First-principles data

r²SCAN+rVV10 run on (Ga,Sc):Hf₀.₅Zr₀.₅O₂, tetragonal P42/nmc, 6.25% Ga plus 6.25% Sc cation-site substitution with compensating vacancies on 3.12% of O sites, fully relaxed, single Hf₁₄Zr₁₄Ga₂Sc₂O₆₂ SQS finished: average Born effective charge of Ga = 3.26 e, average Born effective charge of Hf = 5.25 e, average Born effective charge of Zr = 5.31 e, average Born effective charge of Sc = 3.96 e, average Born effective charge of O = -2.62 e
r²SCAN+rVV10 run on AlCl₃ on an otherwise clean Mo(110) surface, molecular adsorption, coverage 0.89 nm⁻² (remark: this method missed its lab check; counts from the monomer, though the vapour can be largely dimers; at best metastable, as a reacted form is lower in r2SCAN+rVV10) finished: ΔE_ads (negative means binding) = -2.75 eV
r²SCAN+rVV10 run on single Li atom on freestanding monolayer h-BN with a tetravacancy (one N and its three nearest neighbours missing), at the preferred binding site finished: vertical distance from the sheet midplane = 0.04 Å, Li Bader charge = 0.93 e, site-projected moment of Li (Hirshfeld scheme) = 0.01 Bohr magnetons, total magnetisation = 3 Bohr magnetons, nearest-neighbor Li–N distance = 2.06 Å, nearest-neighbor Li–B distance = 2.37 Å
r2SCAN run on zinc-blende gallium monoarsenide in F-43m, No. 216, Zr-on-Ga substitution (Zr(Ga)), net charge +1 e (remark: such values missed their lab check; one k-point can split like atoms by about 0.3 eV) finished: As 3d ΔBE (initial state, defective minus perfect crystal, 4-atom average at 2.6 Å from the defect center) = 0.06 eV, initial-state As 3d core-level shift ΔE_B with respect to the perfect crystal for the atom at 4.7 Å from the defect centre = 0.22 eV
PBE0-D3(BJ)//ωB97X-D3(BJ) run on process e⁻ + InCl₂(OCH₂CF₃) → InCl₂ + OCH₂CF₃⁻ (dissociative attachment, gas phase) (remark: not checked against measurements) finished: 0 K thermochemical limit for the reaction = 0.56 eV
scalar-relativistic r²SCAN run on an isolated pair of neutral Cl and Cs atoms, lowest electronic state found, classical scattering by the repulsive part of the potential, by centre-of-mass energy (remark: not checked against measurements) finished: cross section for momentum transfer at an energy of 100 eV = 4.97 Å², cross section for momentum transfer at an energy of 300 eV = 2.91 Å², cross section for momentum transfer at an energy of 1000 eV = 1.41 Å², cross section for momentum transfer at an energy of 3000 eV = 0.679 Å²
HISS + transition-state theory with a kT/h prefactor run on V_N near the interfaces of Si₃N₄ on polar-terminated GaN, 3.3 Å into the GaN from interface 2, the N face, (000-1), of GaN against Si3N4, total charge +2, reaction: H in the N vacancy → the vacancy + H on a nearby anion (remark: one path at one site in one model; a higher saddle may be missing; not checked against measurements) finished: log₁₀ of the forward reaction rate (s⁻¹) including zero-point energy at 125 °C = -11.7, log₁₀ of the forward reaction rate (s⁻¹) including zero-point energy at 400 °C = -1.4, log10 k_r (s⁻¹, ZPE-corrected, T = 125 °C) = -15.9, log10 k_r (s⁻¹, ZPE-corrected, T = 400 °C) = -3.9
r2SCAN run on α-Al2O3 in R-3c, vacancy of Al, net spin 2 μB at charge -1 and 1 μB at charge -2, in a metastable form at charge -1 (remark: less sure for a partly filled level; from an extrapolated curve; such barriers missed their lab check, and real ones can be far lower) finished: classical h⁺ capture barrier (CCD curve crossing, q_initial = -2) = 0.10 eV
PBEsol at r²SCAN's lattice run on low quartz (silicon(IV) oxide), B-Na pair (B(Si)–Naᵢ), charge 0, C1 symmetry, local vibrational mode: the highest of 3, mostly of atoms other than the defect's B, in a phonon gap (remark: its lab check passed, but had no case like this) finished: harm. freq. = 971 cm⁻¹
r²SCAN on HSE06 geometries run on hafnium zirconate in Pc, No. 7, Al-on-Zr substitution (Al(Zr)), polar orthorhombic phase, Hf and Zr in alternate (001) planes, charge 0, spin 1/2, about C1 symmetry, nucleus: Zr with 7 O at 2.00 to 2.47 Å, 2.47 Å from the atom with the most spin (remark: a lower, rearranged state exists; the isotropic part lacks core polarization; in a test radical the isotropic part was over 25% off the all-electron value) finished: Zr-91 spin-dipolar hyperfine constant A_dip (A∥ = A_iso + 2A_dip) = -0.23 MHz
PBE0-D3(BJ) on r²SCAN+rVV10 geometries run on hydrogenated amorphous silicon carbonitride (SiCN:H) with 21% H (modelled as Si46N32C26H28), reaction Si-H + HF → Si-F + H2 of one molecule with one Si-H bond, at one 1.47 Å bond picked for a low transition state, with the attacked Si bonded to 1 H, 2 N and 1 C, and the leaving H to 1 Si (remark: barely checked against measurements; the glass is a bond-switching model; other bonds change too; this glass's gap and easiest reactions may be those of defects; probably about 0.2 eV too low, to judge by coupled cluster on molecules; the highest of 3 saddles; the H passes by way of another atom; a higher saddle may lie on the way) finished: energy of the transition state with respect to the separated reactants (free molecule and glass) = 0.62 eV, barrier height from the molecule's lowest-energy configuration adjacent to the bond = 0.71 eV
transition-state theory on CCSD(T)//PBE0-D3(BJ) run on the gas-phase reaction TaCl4(NHiPr) → TaHCl4 + HN=CMe2 (remark: not checked against measurements; the saddle lies below the separated products) finished: log10(k∞/s⁻¹) at 200 °C = -4.9, log10(k∞/s⁻¹) at 300 °C = -1.8, log10(k∞/s⁻¹) at 400 °C = 0.4
RPBE ΔSCF on r²SCAN+rVV10 geometries run on Ir(111), with a quarter layer of O in fcc hollows (2×2), C atom (in C6H14NSi; bonded to 3 H and C; one of 4 alike) of reacted SiH3(NiPr2) (split into C6H14NSi (on Ir and O), 2 × H (on Ir) and OH (with O from the slab, with no bond to the surface)), coverage 0.98 per nm² (remark: its lab check passed, but had no case like this; other products may be lower) finished: BE(C 1s) relative to the Fermi edge with single-line experimental calibration = 283.82 eV
HISS run on O vacancy binding two H atoms in amorphous In-Zn-O (In:Zn = 1:3) (remark: a learned potential made the glass; not checked against measurements; in r2SCAN it would probably ionise first at some sites; a larger cell would probably lower r2SCAN's barrier at some sites) finished: standard deviation across sites of the minimum single-step activation energy for 2 M–H → M–H + OH (M = metal, q = 0) = 0.33 eV
r2SCAN run on monoclinic hafnium(IV) oxide in P2₁/c, No. 14, S-on-O substitution (S(O)), on O bonded to 3 Hf at 2.08 Å on average, magnetization 0 μB per cell at charge +2 and 1 μB per cell at charge +1 (remark: it has rearranged away from the named sites; one charge is never the lowest (negative U); such values missed their lab check) finished: luminescence band width at 0 K for capture of an electron by the defect with charge +2 = 0.57 eV
PBEsol on HSE06 geometries run on beta-Ga2O3 in C2/m, Mg on Ga's site, charge +1, spin 1, on the Ga site with 6 O at a mean 2.00 Å, about C1 symmetry, nucleus: Ga with 4 O at 1.81 to 1.90 Å, 3.34 Å from the atom with the most spin (remark: the sign means little, as η is near 1) finished: C_Q(⁶⁹Ga) = -25.0 MHz